GeHfO4 (F-43m, cubic) by HSE06 => calculated direct band gap 6.097 eV
Sc2InN3 (P-3m1, trigonal), -2% strain applied along the [0001] axis by GW (G0W0@PBE) => calculated direct band gap 3.336 eV
SrCaZrTiO6 (F-43m, cubic) by PBE => calculated direct band gap 2.420 eV
NaLiTa2O6 (R3), -1.5% uniaxial strain along [0001] by PBE => calculated direct band gap 3.366 eV
Sc3Y2GaN6 (R3, rhombohedral), in the unit cell of Sc3In2GaN6 by HSE06 => calculated direct band gap 4.182 eV
indium oxide (P-3m1, trigonal) by HSEsol => calculated direct band gap 2.123 eV [experiment: In2O3 (Ia-3): band gap = 2.6 eV]
lanthanum tantalate (P-4m2, tetragonal) by PBEsol0 => calculated direct band gap 4.816 eV
GeSi3 (P-4m2, tetragonal) by AM05 => calculated direct band gap 0.566 eV
boron phosphate (P1, triclinic), (001) in-plane biaxial strain of -2% by PBE+D3(BJ) => calculated direct band gap 5.525 eV
Sn2Pt2S7Se (P3m1, trigonal) by GLLB-SC => calculated direct band gap 1.672 eV
GeSi2N4 (P21/m), -0.8% uniaxial strain along [010] by HSE06@PBE => calculated direct band gap 5.404 eV
Al2PSb (R3m, rhombohedral) by HSEsol => calculated direct band gap 0.966 eV